Crystal & Space group & Theory & Result \\
\hline
ClFr$_6$I$_5$ & C2/m & r2SCAN+rVV10 & main component V$_{zz}$ of the EFG tensor at Cl 0.27 ×10²¹ V/m²; EFG asymmetry parameter η at the Cl site 0.11; Cl NQCC (absolute value) 0.527 MHz; maximum chlorine nuclear quadrupole resonance (NQR) frequency 0.264 MHz \\
Nb$_5$W & Cmmm & DFT (r2SCAN) & main component V$_{zz}$ of the EFG tensor at W -2.29 ×10²¹ V/m²; EFG asymmetry parameter η at the W site 0.75 \\